Computed values

formula; space group; system; method; remark; result
monoclinic HfZr5C3O2; Cm; -; DFT (r2SCAN); -; "N(E) within ~0.4 eV of E_F 0.282 states/eV per atom; polycrystalline shear modulus in the Voigt-Reuss-Hill approximation 118.7 GPa; Hill-averaged Young's modulus 295.7 GPa; ΔE_mix vs. C2/m Zr6C3O2 and C2/m Hf6C3O2 -2.674 meV/atom; Voigt-Reuss-Hill Poisson ratio ν_VRH 0.246; longitudinal wave speed c_L in a polycrystal 6.740 km/s"
CdGa2SiO6; P-3m1; neutral Cd vacancy, 40-atom cell, from the pure elements; optB88-vdW; doubtful: it includes the strain energy of another functional's geometry; defect formation energy 3.92 eV